| compound | system | functional | remark | C_Q (e²qQ/h) of ⁷¹Ga [MHz] |
|---|---|---|---|---|
| amorphous 3:1:2 indium-gallium-zinc oxide | Ga atom (bonded to 4 O; 3.54 Å from the defect) at an O vacancy (charge +2; the missing O was bonded to 2 In and 1 Ga; nearest metals In at 2.3 Å, In at 2.4 Å, Ga at 2.6 Å, Zn at 3.4 Å and Ga at 3.5 Å) | HSE06 on r²SCAN geometries | such values missed their lab check; a learned potential made the glass | 11.0 |